Within DFT (LDA), anatase TiO2 with 1 Dy for Ti and 1 Ta for Ti in 8 formula units (lowest arrangement found, stress-free, space group Cm, the ideal anatase cell's axes a ≤ b, single domain at 0 K and fixed strain) (remark: the same calculation in r2SCAN+rVV10 missed its lab check; functionals disagree on whether it's polar; the cell is polar, so this may be a frozen ferroelectric's response) is found to have a dielectric constant along b between fields of ±1 MV/cm of 78.3, a b-axis polarization induced by an electric field of 1 MV/cm of 6.84 μC/cm² and a b-axis energy storage density (ESD) at 1 MV/cm of 2.89 J/cm³.